DFT results

B3LYP-D4/C-PCM with 12 explicit outer waters gives the neutral complex [Sr(HPO₄)(H₂O)₇] in water (square antiprismatic, singlet, ligand bound by 1 phosphoryl O, protonated at phosphoryl O; ligand, in any protonation state: phosphate) a mean bond length from Sr to the ligand's phosphoryl O of 2.488 Å, a mean bond length from Sr to water of 2.694 Å, a number of hydrogen bonds donated to the outer waters of 9 and a number of hydrogen bonds accepted from the outer waters of 9. B3LYP-D4/C-PCM with 12 explicit outer waters gives aqueous [Sr(C2H6O7P2)(H2O)5] (square antiprismatic, singlet, ligand bound by 1 alcohol OH and 2 phosphoryl O, protonated at coordinated alcohol O and phosphoryl O ×2; ligand, in any protonation state: 1-hydroxyethane-1,1-diphosphonate) a mean bond length from Sr to the ligand's phosphoryl O of 2.602 Å, a mean bond length from Sr to the ligand's alcohol OH of 2.687 Å, a mean bond length from Sr to water of 2.668 Å, a number of hydrogen bonds donated to the outer waters of 9 and a number of hydrogen bonds accepted from the outer waters of 9.